crystal; system; functional; remark; quadrupole coupling C_Q of ⁷¹Ga [MHz]
a-InGaZnO4 model prepared by cooling at 3 K/ps; Ga atom (bonded to 4 O at 1.83 to 1.92 Å), defect-free, quenched sample 1; HSE06 on r²SCAN geometries; "such values missed their lab check; a learned potential made the glass"; 16.5
amorphous Ga2O3; "Ga atom (bonded to 6 O; to 5 O without the defect; 3.75 Å from the defect) at an O vacancy holding one H (charge -1; as H on metal; the missing O was bonded to 3 Ga; nearest metals Ga at 1.7 Å, Ga at 1.9 Å, Ga at 2.2 Å, Ga at 2.7 Å and Ga at 3.2 Å)"; LAK on r²SCAN geometries; "such values missed their lab check; a learned potential made the glass; metals trap two of the electrons, and in HSE06 such forms are almost never as stable as charge +1"; 22.8